Simulation summary

Within r²SCAN+rVV10, the reaction O-H* + AlCl3 → O-AlCl2* + HCl (first ligand exchange) on alpha-cristobalite SiO2 (101) surface, single silanol coverage 4.9 /nm² (A = 1.63 nm² per surface cell) is found to have a length of the newly formed Al-O bond in the product of 1.71 Å. The reaction O-H* + AlMe2(OiPr) → O-AlMe(OiPr)* + CH4 (AlMe2(OiPr) = isopropoxodimethylaluminium) on a-Al2O3 with a surface OH coverage of 7.2 per nm² (A = 1.11 nm² per cell) was studied in r²SCAN+rVV10 (remark: one patch of a glass that a learned potential made; the slab has a lower form), where its Al–O bond length of the newly formed bond in the product equals 1.85 Å.